Simulation summary

| crystal | space group | system | functional | remark | result |
|---|---|---|---|---|---|
| trimolybdenum silicide | Pm-3n, no. 223 | silver hopping between interstitial positions | r²SCAN | - | Bader charge of Ag (at the transition state) -1.03 e; magnetic moment of Ag (at the transition state) 0 μB; relaxation volume (at the transition state) 26.2 Å³; shortest Ag-Si distance (at the transition state) 2.08 Å; shortest Ag-Mo distance (at the transition state) 2.48 Å |
| titanium diboride | P6/mmm, no. 191 | additional atom of silver, having taken the site of one B, which it pushed off | r²SCAN | - | Bader charge of Ag -0.87 e; magnetic moment of Ag 0 μB; relaxation volume 25.5 Å³; shortest Ag-B distance 2.00 Å; shortest Ag-Ti distance 2.49 Å |
| Mo3Al | Pm-3n | Ag on Mo's site | r²SCAN | - | Bader charge of Ag -0.86 e; magnetic moment of Ag 0 μB; relaxation volume 3.4 Å³; shortest Ag-Mo distance 2.60 Å; shortest Ag-Al distance 2.74 Å |
| tungsten | Pm-3n, no. 223 | silver hopping between interstitial positions | r²SCAN | - | Bader charge of Ag (at the transition state) -0.87 e; magnetic moment of Ag (at the transition state) 0 μB; relaxation volume (at the transition state) 23.4 Å³; shortest Ag-W distance (at the transition state) 2.25 Å |
| tantalum diboride | P6/mmm, no. 191 | silver diffusion via vacancies, on Ta's site, paired with a vacancy of Ta | r²SCAN | - | Bader charge of Ag (at the transition state) 0.08 e; magnetic moment of Ag (at the transition state) 0 μB; relaxation volume (at the transition state) 6.5 Å³; shortest Ag-B distance (at the transition state) 2.21 Å; shortest Ag-Ta distance (at the transition state) 2.64 Å |
| TiSi2 | Cmcm | Ag migration by the interstitial mechanism, axes a < c < b | r²SCAN | - | Bader charge of Ag (at the transition state) -0.76 e; magnetic moment of Ag (at the transition state) 0 μB; relaxation volume (at the transition state) 29.2 Å³; shortest Ag-Si distance (at the transition state) 2.36 Å; shortest Ag-Ti distance (at the transition state) 2.66 Å |
| HfB2 | P6/mmm | Ag on Hf's site | r²SCAN | - | Bader charge of Ag 0.30 e; magnetic moment of Ag 0 μB; relaxation volume 2.2 Å³; shortest Ag-B distance 2.53 Å; shortest Ag-Hf distance 3.10 Å |
| N3Nb4 | I4/mmm | Ag-for-N substitution, lowest-energy inequivalent site | r²SCAN | - | Bader charge of Ag -1.05 e; magnetic moment of Ag 0 μB; relaxation volume 16.3 Å³; shortest Ag-Nb distance 2.47 Å; shortest Ag-N distance 3.10 Å |
| zincblende zinc(II) sulfide | F-43m, no. 216 | (H_i–Ag_Zn) defect complex, charge 0, atom: Ag with 1 H at 2.01 Å and 3 S at 2.42 Å, part of the defect | r²SCAN | - | Bader charge of Ag (ground state) 0.34 e |
| Ag interstitial in a-Zr2Al2O7 | - | charge 0, mean over cells | r²SCAN | a learned potential made the glass; charge or spin leaves the guest in some cells | Bader charge of Ag (at the start of migration) 0.43 e; net spin moment (at the start of migration) 1 μB; distance from Ag to its nearest atom (at the start of migration) 2.31 Å; strain energy of the glass (at the start of migration) 1.80 eV |
| Ag interstitial in a-Al3O3N | - | charge 0, mean over cells' lowest sites | r²SCAN | a learned potential made the glass | Bader charge of Ag 0.01 e; net spin moment 1 μB |
| TiSi | Pnma | Ag migration by the vacancy mechanism, on Ti's site, paired with a vacancy of Ti, axes b < c < a | r²SCAN | - | Bader charge of Ag (at the transition state) -0.20 e; magnetic moment of Ag (at the transition state) 0 μB; relaxation volume (at the transition state) 8.5 Å³; shortest Ag-Si distance (at the transition state) 2.54 Å; shortest Ag-Ti distance (at the transition state) 2.99 Å |